{"compound": "galena (PbS)", "space_group": "Fm-3m, No. 225", "system": "(0 0 1) facet, 6.0 Å slab", "method": "r2SCAN", "electron affinity χ [eV]": 2.54, "expt.": "PbS (Fm-3m): electron affinity 4.6 eV (300 K)"}
{"compound": "WMoTe4", "space_group": "C2/m", "system": "sheet, 2 layers", "method": "LDA", "ionization potential (IP) [eV]": 5.02}
{"compound": "Hf6NbVN8", "space_group": "P2/m", "method": "MACE-MPA-0 (machine-learned potential)", "isotropic aggregate V_S [km/s]": 3.117, "θ_D from the mean sound velocity [K]": 462.5}
{"compound": "C1 Ge2 Si3", "space_group": "I-4m2, No. 119", "system": "phosphorus-on-carbon substitution (P_C), substituted fraction x = 1/5", "method": "r2SCAN", "N(E) within ~0.4 eV of E_F [states/eV per atom]": 0.127}